First-principles data

Ti4Hg2BiAgO12 (space group Immm, No. 71); r2SCAN+rVV10; bulk modulus B 211 GPa